Calculated properties

Formula & Space group & System & Method & Average volume per atom [Å3/atom] \\
\hline
NbCl$_2$Br$_2$ & #8 & under 3 GPa pressure & PBE+D3(BJ) & 24 \\